First-principles data

Crystal & Symmetry & Case & Theory & Elastic strain energy [meV per atom] & Tension-positive uniaxial stress [GPa] \\
\hline
rock-salt TiC & Fm-3m & +1.5% uniaxial strain along [110] & GFN1-xTB (tight binding) & 2.413 & 5.146 \\